Calculated properties

LAK on r2SCAN geometries gives an O atom (bonded to 1 In and 4 Zn; 3.93 Å from the defect) at an O vacancy (charge 0; the missing O was bonded to 1 In and 3 Zn; nearest metals Zn at 1.8 Å, Zn at 1.8 Å, Zn at 1.8 Å, In at 2.2 Å and Zn at 3.1 Å) in amorphous In-Zn mixed oxide with a molar In-to-Zn ratio of 1:3 (remark: such values missed their lab check; a learned potential made the glass; includes a lasting rearrangement of the glass) a quadrupole coupling C_Q of ¹⁷O of 1.71 MHz.

LAK on r2SCAN geometries predicts that an O atom (bonded to 1 In and 3 Zn; 2.64 Å from the defect) at an O vacancy (charge 0; the missing O was bonded to 1 Ga and 3 Zn; nearest metals Zn at 1.4 Å, Zn at 1.6 Å, Zn at 2.0 Å, Ga at 2.5 Å and Zn at 2.9 Å) in amorphous In-Ga-Zn oxide (In:Ga:Zn = 1:3:6) (remark: such values missed their lab check; a learned potential made the glass; the sign means little, as η is near 1) has a quadrupole coupling C_Q of ¹⁷O of 1.09 MHz.

LAK on r2SCAN geometries gives an O atom (bonded to 2 In and 1 Ga; to 3 In and 1 Ga without the defect; 2.64 Å from the defect) at an O vacancy (charge +2; the missing O was bonded to 3 In and 1 Ga; nearest metals In at 2.2 Å, Ga at 2.3 Å, In at 2.5 Å, In at 2.6 Å and Ga at 3.8 Å) in amorphous In-Ga mixed oxide with a molar In-to-Ga ratio of 1:1 (remark: such values missed their lab check; a learned potential made the glass) a quadrupole coupling C_Q of ¹⁷O of 4.42 MHz.

DFT-r2SCAN gives an O atom (bonded to 1 In and 3 Zn; to 4 Zn without the defect; 3.87 Å from the defect) at interstitial H (charge -1; as a hydroxyl; nearest metals In at 2.3 Å, Zn at 2.4 Å, Zn at 2.5 Å, Zn at 2.5 Å and Zn at 2.6 Å) in amorphous In-Zn mixed oxide with a molar In-to-Zn ratio of 1:5 (remark: such values missed their lab check; a learned potential made the glass; metals trap two of the electrons, and in HSE06 such forms are almost never as stable as charge +1) a quadrupole coupling C_Q of ¹⁷O of -1.82 MHz and a field-gradient asymmetry η of 0.81.

LAK on r2SCAN geometries gives an O atom (bonded to 3 In and 1 Zn at 1.96 to 2.54 Å) in amorphous oxide with a metal composition of In:Ga:Zn = 5:1:6 (quenched structure 2, no defects) (remark: such values missed their lab check; a learned potential made the glass) a quadrupole coupling C_Q of ¹⁷O of -2.65 MHz.

LAK on r2SCAN geometries gives an O atom (bonded to 1 In, 1 Ga and 1 Zn at 1.84 to 2.17 Å) in amorphous InGaZnO4 cooled from the melt at 270 K/ps (quenched structure 2, no defects) (remark: such values missed their lab check; a learned potential made the glass) a quadrupole coupling C_Q of ¹⁷O of 5.43 MHz.

DFT-r2SCAN predicts that an O atom (bonded to 2 In and 2 Zn; 3.97 Å from the defect) at an O vacancy holding one H (charge -1; as H on metal; the missing O was bonded to 3 In and 1 Zn; nearest metals Zn at 1.8 Å, In at 1.8 Å, In at 2.2 Å, Zn at 2.9 Å and In at 3.2 Å) in amorphous In-Zn mixed oxide with a molar In-to-Zn ratio of 2:1 (remark: such values missed their lab check; a learned potential made the glass; it may ionize in a larger cell; metals trap two of the electrons, and in HSE06 such forms are almost never as stable as charge +1; the sign means little, as η is near 1) has a quadrupole coupling C_Q of ¹⁷O of 3.18 MHz and a field-gradient asymmetry η of 0.91.

DFT-r2SCAN predicts that an O atom (bonded to 2 In, 1 Ga and 1 Zn at 1.78 to 2.31 Å) in amorphous In-Ga-Zn oxide (In:Ga:Zn = 1:1:2) (defect-free, quenched sample 6) (remark: such values missed their lab check; a learned potential made the glass) has a quadrupole coupling C_Q of ¹⁷O of -3.38 MHz and a field-gradient asymmetry η of 0.13.